DFT results

Interstitial H in diamond cubic Si (space group Fd-3m) (charge 0, spin 1/2, about D3d symmetry, nucleus: Si with 4 Si at 2.35 to 2.36 Å, 4.15 Å from the atom with the most spin, mean of 6 alike) was studied in r²SCAN on HSE06 geometries (remark: this charge is never the stable one; probably depends on the cell's size; the isotropic part lacks core polarization), where its isotropic ²⁹Si hyperfine coupling a equals -6.63 MHz and its axial ²⁹Si hyperfine coupling b (A∥ = a + 2b) equals -0.06 MHz.